DFT results

BaCa2As2O8 (R-3) was studied in HSE06 hybrid DFT, where its theoretical widest gap near the Fermi level equals 5.885 eV and its theoretical gap between filled and empty levels equals 5.885 eV.

LaY3O6 (R3) was studied in HSE06 hybrid DFT, where its theoretical widest gap near the Fermi level equals 5.735 eV and its theoretical gap between filled and empty levels equals 5.735 eV.

Within WC, Cd_Zn in ZnGa2Se4 (P-42m) (Cd doping level: 16.7%) is found to have a theoretical widest gap near the Fermi level of 1.087 eV and a theoretical gap between filled and empty levels of 1.087 eV. As measured, undoped ZnGa2Se4 (phase not stated) has a band gap of 2.2 eV (298 K, approximate).

Within r2SCAN meta-GGA, zinc-blende CdS is found to have a theoretical widest gap near the Fermi level of 1.528 eV and a theoretical gap between filled and empty levels of 1.528 eV. Experiment gives it a band gap of 2.42 eV (sphalerite, 298 K).

Within HISS, SrLaAgSeTe2 (Cmcm) is found to have a theoretical widest gap near the Fermi level of 1.859 eV and a theoretical gap between filled and empty levels of 1.859 eV.

Sn_V in LiVN2 (I-42d) (substitution level 1/10) was studied in AM05, where its theoretical widest gap near the Fermi level equals 1.667 eV and its theoretical gap between filled and empty levels equals 0.000 eV.

Neutral S_Te (site 2 of 2) in Cd8S3Se3Te2 (Pm) (32-atom supercell) was studied in DFT-LDA, where its theoretical widest gap near the Fermi level equals 0.267 eV and its theoretical gap between filled and empty levels equals 0.267 eV.

Si_P in B4PAs2Sb (Pmm2) (substitution level 1/8) was studied in HSE06 hybrid DFT, where its theoretical widest gap near the Fermi level equals 1.231 eV and its theoretical gap between filled and empty levels equals 0.000 eV.

PbSnSSe (R-3m) was studied in HSE06 hybrid DFT, where its theoretical widest gap near the Fermi level equals 0.233 eV and its theoretical gap between filled and empty levels equals 0.233 eV.

Within HISS, Ga6P5As (P31m) is found to have a theoretical widest gap near the Fermi level of 2.406 eV and a theoretical gap between filled and empty levels of 2.406 eV.

Within SCAN0, Cd substituting for Sn in SnSb2Te4 (R-3m) (1 in 4) is found to have a theoretical widest gap near the Fermi level of 1.105 eV and a theoretical gap between filled and empty levels of 1.105 eV.

Within HSE06 hybrid DFT, Cd_In (site 2 of 3) in ScIn6AlN8 (C2/m) (substitution level 1/12) is found to have a theoretical widest gap near the Fermi level of 1.109 eV, a theoretical gap between filled and empty levels of 0.000 eV and a largest spin moment on one atom of 0.138 μB.

Au_Mg in Mg2SnGeN4 (Pmn2_1) (substitution level 1/8) was studied in DD-RSH-CAM (remark: doubtful), where its theoretical widest gap near the Fermi level equals 1.887 eV.

Within DFT-LDA, Zr3Pd4Sb4 (I-42m) is found to have a theoretical widest gap near the Fermi level of 0.667 eV and a theoretical gap between filled and empty levels of 0.667 eV.

WMo3Se6Te2 (Imm2) was studied in r2SCANh, where its theoretical widest gap near the Fermi level equals 1.306 eV and its theoretical gap between filled and empty levels equals 1.306 eV.

Re_Mg in chalcopyrite MgSiP2 (I-42d) (Re doping level: 10%) was studied in r2SCANh, where its theoretical widest gap near the Fermi level equals 0.631 eV, its theoretical gap between filled and empty levels equals 0.000 eV, its net spin moment of the cell equals 1 μB and its largest spin moment on one atom equals 0.401 μB. In the lab, undoped MgSiP2 (chalcopyrite, I-42d) shows a band gap of 2.03 eV (298 K, pseudodirect, E perpendicular to c, photoconductivity).

Within HSE06 hybrid DFT, Cd substituting for Ga (site 5 of 6) in InGa6As6Sb (Cm) (1 in 18) is found to have a theoretical widest gap near the Fermi level of 0.422 eV and a theoretical gap between filled and empty levels of 0.000 eV.

Si_Cu in stannite Cu2HgGeS4 (I-42m) (Si doping level: 25%) was studied in DFT (PBEsol), where its theoretical widest gap near the Fermi level equals 0.781 eV and its theoretical gap between filled and empty levels equals 0.000 eV. Measurements on undoped Cu2HgGeS4 (high-temperature orthorhombic, Pmn21) find a band gap of 1.6 eV.

Ga substituting for Hg in a sheet of CdHgTe2 (1 in 8) was studied in AM05, where its theoretical widest gap near the Fermi level equals 0.766 eV and its theoretical gap between filled and empty levels equals 0.000 eV.

Within M08-HX, PbO2 (Pnnm) (remark: doubtful) is found to have a theoretical widest gap near the Fermi level of 2.767 eV and a theoretical gap between filled and empty levels of 2.767 eV. In the lab, PbO2 (β, P42/mnm) shows an optical gap of 1.7 eV.

Within M08-SO, Sn substituting for S (site 8 of 8) in ZnS (P3m1) (4.17% Sn) (remark: doubtful: the moment doesn't fit the electron count, so bands are partly filled on this k-mesh) is found to have a theoretical widest gap near the Fermi level of 0.792 eV, a theoretical gap between filled and empty levels of 0.000 eV, a net spin moment of the cell of 1 μB and a largest spin moment on one atom of 0.341 μB. Measurements on undoped ZnS (zinc blende, F-43m) find a band gap of 3.7 eV.

Within DSH, NaBiF6 (R-3) (remark: doubtful) is found to have a theoretical widest gap near the Fermi level of 9.298 eV.

Within BEEF-vdW, a neutral Na vacancy in NaMg2AlS4 (I-42m) (64-atom cell) is found to have a theoretical widest gap near the Fermi level of 3.384 eV and a theoretical gap between filled and empty levels of 0.064 eV.

Neutral S_Se (site 3 of 4) in Sn2PtS2Se4 (P3m1) (63-atom supercell) was studied in HISS, where its theoretical widest gap near the Fermi level equals 1.048 eV and its theoretical gap between filled and empty levels equals 1.048 eV.

Within HSE06 hybrid DFT, a neutral Ca vacancy in SrCaSSe (R3m) (28-atom cell) is found to have a theoretical widest gap near the Fermi level of 2.896 eV, a theoretical gap between filled and empty levels of 0.184 eV, a net spin moment of the cell of 2 μB and a largest spin moment on one atom of 0.428 μB.

Within HSEsol, Se_O (site 1 of 3) in a sheet of AsO2 (substitution level 1/16) is found to have a theoretical widest gap near the Fermi level of 4.502 eV and a theoretical gap between filled and empty levels of 4.502 eV.

Within DFT (PBEsol), I_Cl (2-fold site) in tetragonal perovskite CsSrCl3 (substitution level 1/18) is found to have a theoretical widest gap near the Fermi level of 4.740 eV and a theoretical gap between filled and empty levels of 4.740 eV.

Sc substituting for Cu in Cu2ZnSnSe4 (I-42m) (1 in 10) was studied in HSE12 (remark: doubtful), where its theoretical widest gap near the Fermi level equals 0.793 eV. Experimentally, undoped Cu2ZnSnSe4 (I-4) has a band gap of 1.05 eV (single crystal, electrolyte electroreflectance).

Within DD-r2SCANH, Se_Si in beta-Mg2Si (substitution level 1/16) is found to have a theoretical widest gap near the Fermi level of 0.358 eV and a largest spin moment on one atom of 0.000 μB. In the lab, undoped Mg2Si (Fm-3m) shows a band gap of 0.78 eV (0 K).

A neutral Mo interstitial in MoI3 (Pmmn) (32-atom cell) was studied in HSE06 hybrid DFT, where its theoretical widest gap near the Fermi level equals 1.747 eV, its theoretical gap between filled and empty levels equals 1.747 eV, its net spin moment of the cell equals 0.000 μB and its largest spin moment on one atom equals 2.394 μB.

Within DD-RSH-CAM, double perovskite Ba2MgUO6 is found to have a theoretical widest gap near the Fermi level of 5.742 eV and a theoretical gap between filled and empty levels of 5.742 eV.

Within rev-vdW-DF2, HfSn2S6 (P-3m1) is found to have a theoretical widest gap near the Fermi level of 1.005 eV and a theoretical gap between filled and empty levels of 1.005 eV.